Computed values

- α-Ge, P on a lattice site neighboring S on a lattice site (P_Ge–S_Ge), at the measured lattice, charge +1: r²SCAN net Bader charge of one germanium atom located 3.0 Å from the centre of the defect 0.26 e, average net Bader charge of 2 germanium atoms at a distance of 3.1 Å from the defect centre 0.27 e, average net Bader charge of 3 germanium atoms at a distance of 3.2 Å from the defect centre 0.18 e, average net Bader charge of 4 germanium atoms at a distance of 4.1 Å from the defect centre 0.00 e, average net Bader charge of 5 germanium atoms at a distance of 4.2 Å from the defect centre 0.01 e, average net Bader charge of 3 germanium atoms at a distance of 5.0 Å from the defect centre 0.01 e